Computed values

With r2SCAN-D4//PBE0-D3(BJ), we obtain for the gas-phase reaction Zr(tBu)(NMe2)3 → ZrH(NMe2)3 + Me2C=CH2 (remark: not checked against measurements) a single-step enthalpy barrier at 298 K of 119.2 kJ/mol.

With ωB97X-D3(BJ), we obtain for the transition state of the gas-phase silylation Al(N(CH3)2)3 + SiH4 → Al(N(CH3)2)2(SiH3) + HN(CH3)2 (singlet-state reaction) a breaking Al–N bond length of 1.88 Å, a MBO(Al–N) for the breaking bond of 0.74, a breaking H–Si bond length of 1.84 Å, a MBO(H–Si) for the breaking bond of 0.46, a forming Al–Si bond length of 2.73 Å and a BO_Mayer(Al–Si) of the forming bond of 0.44.

Calculations on the reaction [MoO4]²⁻ + C6H8O7 ⇌ [MoO2(C6H5O7)(OH)]²⁻ + H2O in aqueous solution (ligand, in any protonation state: citrate) with LC-ωPBE-D3(BJ)/SMD//B3LYP-D4 with no outer waters (remark: not checked against measurements, and ωB97M-V/SMD's mean absolute error on binding constants is 8.1 log units) yield a decimal logarithm of the equilibrium constant K at 25 °C of 15.6.

Calculations on octafluorocyclobutane adsorbed on bare NiSi(010), in the setting Pnma, whose b is the shortest axis (intact molecule, surface coverage 0.89 nm^-2) with vdW-DF2 (remark: not checked against measurements; the thin slab distorts; the surface is metastable, as it has a lower form; at best metastable, as a reacted form is lower in r2SCAN+rVV10) yield an electronic adsorption energy ΔE_ads, exothermic negative of -0.31 eV.